First-principles data

formula & method & shortest bond from adsorbate Ni to surface Si [Å] & shortest bond from adsorbate Ni to surface Ni [Å] & shortest bond from adsorbate C to surface Si [Å] & shortest bond from adsorbate O to surface Si [Å] & longest C-C bond length within the adsorbate [Å] & C-O bond length within the adsorbate [Å] \\
\hline
Ni(CH3N(CH3)CH2C(CH3)O) adsorbed on Ni/Si-terminated NiSi(010) (axes b < a < c) & rev-vdW-DF2 & 2.16 & 2.49 & 2.02 & 1.68 & 1.53 & 1.44 \\